DFT results

PBEsol run on Mn2SbN (P-6m2) (remark: not the ground state) finished: average volume per atom = 12.3 A^3/atom
vdW-DF2 run on RhTi7 (Fm-3m) (remark: doubtful: the average over energy may be far from the value at the Fermi level itself, and can even change the other way) finished: near-Fermi-level density of states (DOS, window half-width ≈ 0.2 eV) = 1.784 states/eV per atom
HSE06 run on Cu2ZnGeS4 (P1) finished: energy difference ΔE with respect to the I-42m ordered configuration = 5.907 meV per atom
PBEsol run on InGeTe2 (P4/mmm) finished: formation energy per atom = -0.17 eV/atom
PBEsol+DMFT run on FePt3Cd2 (P4/mmm), on the lattice of FePt3Zn2 finished: largest lasting magnetic moment of any d shell in the paramagnetic regime = 2.728 Bohr magnetons, largest unscreened (instantaneous) d-shell local moment = 2.878 Bohr magnetons
r²SCAN run on Ru2Ir9Co (P4/mmm) finished: near-Fermi-level density of states (DOS, window half-width ≈ 0.4 eV) = 0.924 states/eV per atom, DOS spin polarization near EF = -2.61 %, max. atomic spin moment ms = 1.990 Bohr magnetons
r²SCAN run on Ag2SiTe3 (Imm2) finished: ρ = 5.684 g/cm^3, mean nearest-neighbor separation = 2.611 angstrom, lattice parameter a = 4.350 angstrom, b-axis length = 13.09 angstrom, cell length c = 6.430 angstrom, average distance from the Ag site to its 4 nearest neighbors = 2.775 angstrom
BEEF-vdW run on α-O, +2% uniaxial strain along [010], other dimensions held (remark: doubtful: a control may not isolate what it is meant to, or may not be quite as described) finished: ΔE vs. the undeformed cell = 3.401 meV per atom, uniaxial stress (+ tensile, − compressive) = -0.053 GPa
PBEsol run on Rb6GaBAs4 (C2) finished: formation energy per atom = -0.32 eV/atom
r²SCAN run on Al4CO4 (Cmc21), +0.5% uniaxial strain along [001] finished: ΔE vs. the undeformed cell = 0.137 meV per atom, uniaxial stress (+ tensile, − compressive) = 0.837 GPa
HSE06 run on Au3TeO3F3 (R3) finished: lowest zone-center optical phonon frequency (negative if imaginary) = -148.1 cm^-1
PET-OMAD-S (machine-learned potential) run on Li2AgF3 (P-3m1), at 1.5 GPa finished: average volume per atom = 9.7 A^3/atom
MACE-MPA-0 (machine-learned potential) run on RhSn2 (Pnma) finished: shear modulus (VRH average) = 27.42 GPa, Young's modulus (Voigt–Reuss–Hill average) = 74.97 GPa, ΔE relative to Fddd = 61.34 meV per atom, Poisson's ratio (Voigt–Reuss–Hill average) = 0.367, longitudinal wave speed cL in a polycrystal = 3.767 km s⁻¹, shear sound speed (polycrystalline) = 1.728 km s⁻¹
PET-OMat-S (machine-learned potential) run on AuAg2Sn4 (C2/m) finished: formation energy per atom = -0.06 eV/atom
PET-OMat-S (machine-learned potential) run on Cr2MoAg12 (I4/m) finished: formation energy per atom = 0.29 eV/atom
SOGGA run on Li4MnVP3O12 (P1) finished: theoretical band-gap energy = 0.00 eV
LDA run on Mg3AuIn2 (P4/mmm) finished: near-Fermi-level density of states (DOS, window half-width ≈ 0.2 eV) = 0.358 states/eV per atom
r²SCAN run on Sn3Sb2Se6 (P-31m) finished: lattice parameter a = 7.065 angstrom, cell length c = 7.353 angstrom, ρ = 5.609 g/cm^3, mean nearest-neighbor separation = 2.930 angstrom
PBEsol run on ordered SnAs0.75P0.25 (Pm-3m) finished: longitudinal wave speed cL in a polycrystal = 4.422 km s⁻¹, shear sound speed (polycrystalline) = 2.482 km s⁻¹, elastic Debye temperature θD = 290.2 K
r²SCAN run on D03 Fe3Al, +1.5% uniaxial strain along [110], other dimensions held finished: near-Fermi-level density of states (DOS, window half-width ≈ 0.2 eV) = 0.922 states/eV per atom, mean carrier speed at the Fermi energy = 3.073 10⁵ m/s, DOS spin polarization near EF = -64.13 %, max. atomic spin moment ms = 2.692 Bohr magnetons [experiment: unstrained Fe3Al (DO3, Fm-3m): ordered moment = 2.18 μB (for Fe, 300 K, Fe_II site, spin moment, corrected to perfect atomic order)]
r²SCAN run on BaZrAs2 (P63/mmc), -0.5% biaxial strain in the (10-10) plane finished: near-Fermi-level density of states (DOS, window half-width ≈ 0.2 eV) = 0.152 states/eV per atom, ΔE vs. the undeformed cell = 0.580 meV per atom, half-trace of the in-plane stress tensor (compression negative) = -0.643 GPa
MACE-MPA-0 (machine-learned potential) run on Ta5VPd2 (P-4m2) finished: B0 = 207 GPa
optB88-vdW run on L12 Fe3Pt, +3% uniaxial strain along [110] (remark: doubtful: the cells may differ in a second way, such as a distortion that only some of them made, so their differences needn't come from the stated change) finished: near-Fermi-level density of states (DOS, window half-width ≈ 0.2 eV) = 1.054 states/eV per atom
PBEsol run on RuCo2CuAl4 (I4/mmm), -0.75% biaxial strain in the (001) plane finished: average volume per atom = 12.1 A^3/atom